Simulation summary

r²SCAN run on TlAgTiTe3 in Cmcm finished: volume per atom = 28.5 A^3/atom
r²SCAN run on MoSnO4 in P213 finished: magnetic moment per atom = 0.00 μB/atom
r²SCAN run on beta-Cd3TeO6, (01-12) facet finished: surface energy = 0.97 J/m²
Boltzmann equation in PET-MAD, on a structure that the potential relaxed and DFT didn't run on TaAcO4 in Pca21, temperature: 300 finished: direction-averaged lattice thermal conductivity at 300 K from the phonon BTE with a machine-learning interatomic potential = 1.98 W/m·K, directionally averaged lattice thermal conductivity κL of the isotopically pure crystal at 300 K from the phonon BTE with an ML potential = 1.98 W/m·K, average fractional linewidth Γ/ω at T = 300 K from the phonon BTE with an ML potential = 3.17 %, coherence (tunnelling) conductivity normalised to total κL at 300 K (BTE, MLIP force constants) = 27.04 %, Γ_4ph/Γ_total of heat-carrying modes (300 K, BTE, ML potential) = 4.7 %, κ-weighted median phonon MFP (MLIP, BTE, 300 K) = 13.2 nm
r2SCAN+rVV10 run on chalcopyrite AgInS2 in I-42d finished: D_calc = 4.91 g cm⁻³, decomposition energy ΔEd (compound minus competing phases) = -10 meV per atom, cohesive energy (E_coh) = 3.55 eV atom⁻¹ [expt.: density = 5 g/cm³ (chalcopyrite, low-temperature form)]
r²SCAN run on ordered Ga0.75Al0.25P in P-43m finished: B0 = 88 GPa
HSE06 run on BaO in P63/mmc finished: theoretical VBM–CBM gap = 3.48 eV [expt.: BaO (phase not stated): band gap = 3.8 eV (123 to 303 K)]
r²SCAN run on Ni4CoV2 in C2/m (remark: the magnetic order is undecided) finished: magnetic moment per atom = 0.18 μB/atom
r2SCAN, harmonic run on NiMgPr2O6 in R-3, element: Ni finished: 1D u_rms(Ni) at 298 K (r2SCAN) = 0.05 angstrom
HSE06 run on PbCaSe2 in I41/amd finished: assured n-type complexity factor calculated with the HSE06 hybrid functional = 12.0, assured electron DOS mass mde calculated with the HSE06 hybrid functional = 1.21 mₑ, smallest HSE06 direct gap between the first and second conduction bands near the band edge (up to 5 eV) = 0.00 eV, average effective mass of the heavier carrier (HSE06) = 0.23 mₑ
r2SCAN+rVV10 run on PtLu2O2 in P-3m1 finished: formation energy = -2.81 eV atom⁻¹
r2SCAN+D4 run on Pt6SbAsTe2 in P-6m2, (0001) facet finished: surface energy = 0.72 J/m²
r2SCAN+rVV10 run on Ru2FeTi3P3 in Amm2 finished: formation energy = -1.07 eV atom⁻¹
HSE06 run on Al2TeO6 in P-31m finished: theoretical minimum direct band gap = 3.60 eV
phonons alone in r2SCAN, at 300 K run on ScZr3Ru4 in R-3m finished: electronic mean free path ℓ at T = 300 K from r²SCAN, with any spin–orbit coupling correction included = 38.7 nm, phonon-limited electrical resistivity at 300 K (r2SCAN, including any spin-orbit correction) = 4.18 uOhm cm
r²SCAN run on Mg3MoO6 in R3 finished: maximum directional lattice thermal conductivity at 300 K from the Boltzmann transport equation with r2SCAN = 6.74 W/m·K
r²SCAN run on WTiGe2Si2 in F222 finished: magnetic moment per atom = 0.00 μB/atom
r2SCAN+rVV10 run on Ir6Mo2ScLi3 in P-3m1 finished: shear modulus = 98 GPa, Young's modulus (Y) = 256 GPa
r2SCAN+rVV10 run on chalcopyrite AlCuS2 finished: formation energy = -0.98 eV atom⁻¹
r2SCAN+rVV10 run on Sb4As2Te3 in P-3m1 finished: shear modulus = 26 GPa, Young's modulus (Y) = 65 GPa
r2SCAN's bands fitted to HSE06's (with spin-orbit coupling) run on Ba2GeP4 in I-42d, temperature: 600, bands: hse06, carriers: electrons, doping: 19 finished: energy gap Eg of the band structure used, at the HSE06+SOC level = 1.38 eV
HSE06+D3 run on TaHfN3 in R-3 finished: magnetic moment per atom = 0.00 μB/atom
r2SCAN+U run on Hg2Ni3SbO8 in P43212 finished: B0 = 151 GPa
HSE06 run on Na2Hf3O8 in C2/m finished: theoretical minimum direct band gap = 4.21 eV, D_calc = 5.78 g cm⁻³
r2SCAN+rVV10 run on Tl4Ge8S3 in P-3m1 finished: D_calc = 6.80 g cm⁻³, decomposition energy ΔEd (compound minus competing phases) = 170 meV per atom, cohesive energy (E_coh) = 3.47 eV atom⁻¹, N(EF) = 0.16 per eV per atom
r²SCAN run on Pt4La3 in R-3 finished: D_calc = 12.19 g cm⁻³, decomposition energy ΔEd (compound minus competing phases) = -5 meV per atom, cohesive energy (E_coh) = 6.16 eV atom⁻¹, N(EF) = 0.47 per eV per atom
AMSET without the carriers' screening of phonons (r2SCAN's bands fitted to HSE06's, with spin-orbit coupling) run on ordered Cd0.5Zn0.5Sb0.5As0.5 in P21/c finished: ratio of POP to total scattering rate for holes in the pristine crystal at T = 600 K = 97 %, ratio of the maximum p-type power factor along the best axis to the worst-axis power factor at the same carrier concentration (AMSET, 600 K) = 1.4, peak thermoelectric power factor (PF) for holes along the most favorable axis calculated with AMSET at 600 K = 31.3 μW/(cm K²), hole conductivity σp from AMSET (10¹⁹ holes/cm³, 600 K) = 101 S/cm, AMSET-calculated mobility at 600 K for a hole concentration of 10¹⁹ cm⁻³ = 63 cm²/(V s)
HSE06+D3 run on MgAl2Te4 in I4/m finished: theoretical VBM–CBM gap = 1.91 eV
r²SCAN run on Hf3GeO8 in P-43m finished: εs = 19.7
r2SCAN+rVV10 run on SiF4 in I4/mmm, (001) surface finished: surface energy = 0.16 J/m²
r²SCAN run on La2BaGeTe2 in P-3m1, (01-12) facet finished: IP = 3.56 eV
r²SCAN run on Be2Ti4C5 in P-3m1, (0001) facet finished: work function = 3.99 eV